compound	space group	case	theory	remark	highest-frequency Γ mode without LO–TO splitting [cm-1]
HfSiS	P4/nmm	+2% equibiaxial strain in (001), other strain components zero	MACE-MPA-0 (machine-learned potential)	without LO-TO splitting	293